{"formula": "Si2Ge5C", "sg": "P-42m, tetragonal", "xc": "revPBE", "remark": "doubtful: it includes the strain energy of another functional's geometry", "mixing enthalpy with respect to P-43m Si3Ge5 and P-43m Ge5C3 [meV/atom]": 90.03}